Si(100)(2×1) with 0.5 ML OH and 0.5 ML H paired on each dimer, with OH confined to one side of the row, C atom (in C9H24HfN3; bonded to 2 H, N and C; one of 3 alike) of the adsorbed product of the step O-H* + Hf(NEtMe)4 → O-Hf(NEtMe)3* + HNEtMe, adsorbate coverage of 0.85 per nm² by r2SCAN on r2SCAN+rVV10 geometries (remark: the product may have lower forms) → initial-state Bader charge of C (no core hole) 0.39 e, Q_Bader of C (final state, incl. core-hole charge) -0.75 e, ΔN_Bader of the adsorbate (core-hole state minus ground state, overestimates charge transfer) 0.09, initial-state C 1s CLS range over like atoms (max − min) 0.14 eV
4H-SiC in P63mc, S on Si's site, 4H polytype, charge -2, on the Si site with 4 C at 1.88 to 1.89 Å, atom: C with 3 Si at 1.78 Å, 2.7 Å from the defect by DFT (r2SCAN) → ground-state partial charge on carbon from Bader analysis -2.60 e, Δq_Bader(C) relative to the pristine bulk 0.13 e
gaseous carbonyl fluoride (COF2), C atom (bonded to O and 2 F), free molecule by r2SCAN on r2SCAN+rVV10 geometries → initial-state Bader charge of C (no core hole) 2.43 e, Q_Bader of C (final state, incl. core-hole charge) 1.34 e
amorphous SiO2 with 4.1 OH per nm², C atom (in C7H11NZr; bonded to H, 2 C and Zr; one of 5 alike) of the adsorbed product of the step O-H* + O-Zr(C5H5)(NMe2)2* → (O)2Zr(C5H5)(NMe2)* + HNMe2 (earlier: ZrCp(NMe2)3 binds at O-H and loses NMe2 as HNMe2), coverage 0.69 per nm² by r2SCAN on r2SCAN+rVV10 geometries (remark: one small patch, and a learned potential made the glass; the surface is metastable, as it has a lower form; the product may have lower forms) → initial-state Bader charge of C (no core hole) -0.18 e, Q_Bader of C (final state, incl. core-hole charge) -1.27 e, ΔN_Bader of the adsorbate (core-hole state minus ground state, overestimates charge transfer) 0.16, initial-state C 1s CLS range over like atoms (max − min) 0.15 eV